Calculated properties

Compound	Symmetry	Case	Method	Calculated E_g (direct) [eV]	measured
tetragonal HfO2	-	biaxially strained by -3% in the (001) plane, cell otherwise fixed	PW91	4.821	unstrained HfO2 (phase not stated): smallest direct gap = 5.9 eV
ordered InP0.375As0.625	Pm, monoclinic	ε_biax = +2% in the (001) plane	hybrid DFT (HSE06)	0.485	-
NbAg3S4	P-43m, cubic	-	DFT (PBEsol)	2.005	-
AlBO3	R-3c	on the lattice of ScBO3	DFT (LDA)	3.773	-